* gallium monoxide(010) in Immm, 4.0 Å film: DFT-r2SCAN conduction band minimum below the vacuum level 2.75 eV
* SnPtSe$_4$ in C2/m, freestanding sheet, 1 layer: DFT-HSE06 conduction band minimum below the vacuum level 4.47 eV